Computed values

Q: What does DD-RSH-CAM give for interstitial Mn in B4C [Cm] (remark: a lower state may be missing; this method missed its lab check on levels)?
A: The 0–0 transition energy for electron capture starting from charge state +2 is 2.12 eV, the reorganization energy for electron capture by the q = +2 defect is 0.37 eV, the average phonon energy ⟨ħω⟩ for electron trapping at a defect of charge +2 is 57 meV, the lower limit of the Huang-Rhys parameter for electron capture at q = +2 is 6.4, the classical nonradiative multiphonon (NMP) barrier for electron capture in charge state +2 is 2.10 eV and the vertical emission energy for radiative electron capture by the +2 state is 1.75 eV.

Task: estimate the r2SCAN with semicore states result for an O atom (bonded to 1 In and 2 Ga at 1.86 to 2.17 Å) in amorphous InGaZnO_x (In/Ga/Zn molar ratio 5/1/3) (defect-free, melt-quenched sample 6) (remark: such values missed their lab check; a learned potential made the glass).
Answer: ¹⁷O quadrupole coupling constant (C_Q) 6.23 MHz

Q: What does PBEsol on HSE06 geometries give for the (Al_Zr + Y_Zr) complex in monoclinic zirconia [P21/c, monoclinic] (charge -1, spin 1/2, about C1 symmetry, nucleus: Zr with 7 O at 2.03 to 2.33 Å, 3.72 Å from the atom with the most spin) (remark: this charge is never the stable one; the isotropic part is numerically unsure by about 3 MHz; the isotropic part lacks core polarization)?
A: The ⁹¹Zr isotropic hyperfine coupling constant is 2.24 MHz.

Task: estimate the ωB97M-V/SMD//B3LYP-D4 with no outer waters result for the aqueous equilibrium [TiO(OH)4]²⁻ + C7H6O3 ⇌ [Ti(C7H4O3)(OH)4]²⁻ + H2O (ligand, in any protonation state: salicylate) (remark: not checked against measurements, and ωB97M-V/SMD's mean absolute error on binding constants is 9.3 log units).
Answer: logarithm of the equilibrium constant (log_10 K) at 25 °C 12.5 and standard free energy of reaction (ΔG°_r, 25 °C) -71.4 kJ mol⁻¹

Task: estimate the r2SCAN+rVV10 result for V_O near the a-Al2O3/1L-WSe2 interface (1.7 Å into the amorphous Al2O3 from interface 1, total charge +2, reaction: H in the O vacancy + H on a nearby anion → the vacancy + H2) (remark: one path at one site in one model; may include a change elsewhere in the stack; a higher saddle may be missing; an end point may not be fully relaxed; more than one step, with one saddle converged; not checked against measurements).
Answer: E_a,rev 2.33 eV

Task: estimate the LAK on r2SCAN geometries result for an O atom (bonded to 3 Ga at 1.86 to 1.95 Å) in Ga2O3 in the amorphous state (defect-free, melt-quenched sample 7) (remark: such values missed their lab check; a learned potential made the glass).
Answer: ¹⁷O quadrupole coupling constant (C_Q) 4.83 MHz

Q: What does LAK with a full core hole on r2SCAN geometries give for an O atom (neighbours Zn at 1.95 Å (which has 4 O), In at 2.12 Å (6 O), In at 2.22 Å (6 O), Zn at 2.26 Å (6 O)) in amorphous InGaZnO_x (In/Ga/Zn molar ratio 2/1/3) (defect-free quenched configuration #3, spectral broadening 1 eV, measured ZnO peak used as the energy calibration standard) (remark: not checked against measurements; a learned potential made the glass)?
A: The absolute height of the 1st of 3 peaks in the oxygen K-edge absorption spectrum is 0.98 Mb, the oxygen K-edge photoabsorption cross section at peak 2 of 3 is 0.72 Mb and the O K-edge XAS peak height (absolute cross section, 3rd of 3 peaks) is 0.34 Mb.

Q: What does LAK on r2SCAN geometries give for Si3Ge (P-4m2) with P on 1.04% of the Si sites (3.8×10²⁰ cm⁻³) (ordered alloy, periodic array of neutral dopants, site beside 4 Si, at the undoped r2SCAN lattice, site symmetry -42m, no spin-orbit coupling) (remark: not checked against measurements; another form is close in energy, and other methods may prefer it)?
A: The band velocity at the Fermi surface normalized to the undoped band's (corrected for the dopant array's band folding) is 1.01, the spectral weight of the unfolded band at the Fermi surface is 98 %, the P band character at E_F is 1.1 % and the band weight on replaced host atom (undoped, at FS) is 0.4 %.

Q: What does RPBE//rev-vdW-DF2 give for the decomposition of SiH3Cl* to SiH2Cl* + H* over Co/Si-terminated CoSi(100) in the presence of coadsorbed CH2CHCH2 (3.4 nm⁻²) (surface cell area 1.17 nm²) (remark: not checked against measurements; the layer rearranges into a higher form than its reference, and a lower one may exist; it may split as it lands)?
A: The Δ_rE for separately adsorbed species is -0.39 eV.

Task: estimate the r2SCAN result for a Ga atom (bonded to 4 O; 2.23 Å from the defect) at interstitial H (charge -1; as H on metal; nearest metals Ga at 1.5 Å, Ga at 2.2 Å, Ga at 2.6 Å, Ga at 3.2 Å and Ga at 3.3 Å) in non-crystalline In-Ga oxide of metal composition In:Ga = 1:5 (remark: such values missed their lab check; a learned potential made the glass; usually not the lowest form at this charge).
Answer: ⁷¹Ga C_Q -16.9 MHz and quadrupolar asymmetry parameter η_Q 0.63

Task: estimate the PBEsol ΔSCF on r2SCAN+rVV10 geometries result for a surface O atom (bonded to 3 Hf, and to Si of the adsorbate; 1.4 Å below the adsorbate-free surface's top heavy atom) beside the adsorbed product of the step O-H* + SiH3(NSi2H6) → O-SiH3* + disilazane on hydroxylated (-111) face of monoclinic-phase HfO2 bearing 2.3 terminal and 2.3 bridging OH groups per square nanometer (0.76 nm⁻² coverage) (remark: its lab check passed, but had no case like this; the product may have lower forms).
Answer: O 1s BE (vs. E_vac of the adsorbate-free surface, one-point calibration to experiment) 535.90 eV and O 1s binding energy shift relative to the substrate peak 0.56 eV

Task: estimate the rev-vdW-DF2 result for the band of the Si-O stretch of OH bonded to Si (mixed with the bend of OH bonded to Si; motion of the slab's own bonds; 8 modes per cell) at the reacting site before the step O-H* + SiPh(OMe)3 → O-SiPh(OMe)2* + MeOH on Q³ α-cristobalite SiO2(101) surface (4.9 SiOH nm⁻²) (cell area 1.6 nm²) (remark: not checked against measurements).
Answer: IR intensity per cell with the field normal to the surface 530 km/mol